First-principles data

When Al$_{2}$BAs$_{2}$Sb [No. 44] is calculated with PET-OMat-S+D3(BJ) (machine-learned potential), the Voigt–Reuss–Hill shear modulus is 47.04 GPa, the VRH-averaged elastic modulus E is 117.9 GPa, the Poisson's ratio from the Hill-averaged bulk and shear moduli is 0.254, the Vickers hardness H$_{V}$ from an empirical formula is 7.103 GPa, the aggregate compressional wave velocity V$_{P}$ is 5.695 km s⁻¹ and the transverse wave speed c$_{T}$ in a polycrystalline solid is 3.272 km s⁻¹.

When AlSbO$_{4}$ [No. 65] is calculated with PET-MAD-S 1.6+D3(BJ) (machine-learned potential), the cell volume per atom is 10 Å^3/atom.

When Cs3Cl2I [P-3m1] is calculated with TASK, the calculated band gap is 6.9 eV.

When SnPtO4 [P2/m] is calculated with DFT-PBEsol, the ΔE$_{f}$ is -1.2 eV/atom.

We ran DFT (r2SCAN) on La$_{6}$Zn$_{4}$AlIn [No. 139] and found that its density ρ is 6.239 g/cm3, its mean nearest-neighbour distance is 3.270 Å, its cell parameter a is 5.317 Å, its lattice constant c is 23.29 Å and its ⟨d$_{NN}$⟩ (In site, 8-fold coordination) is 3.376 Å.

We ran MACE-MPA-0 (machine-learned potential) on HfAl$_{2}$Si [No. 119] and found that its cell volume per atom is 16 Å^3/atom.

We ran RS-DDH on RbSnInF6 [P1] and found that its calculated band gap is 7.0 eV.

We ran DFT (r2SCAN) on InAlSe$_{3}$ [No. 9] and found that its cell volume per atom is 28 Å^3/atom.

We ran GAM on Na2SiN2 [C2/m] and found that its cell volume per atom is 17 Å^3/atom.

When monoclinic TlK$_{2}$RbI$_{4}$ [No. 10] is calculated with WC, the cell volume per atom is 44 Å^3/atom.

We ran OFR2 on Heusler MnRh$_{2}$Al and found that its net spin moment is 1.0 μB per atom.

When NbPd2Pt [P4/mmm] is calculated with DFT-PBEsol, the lowest zone-centre optic mode frequency (negative when imaginary) is 124.0 1/cm.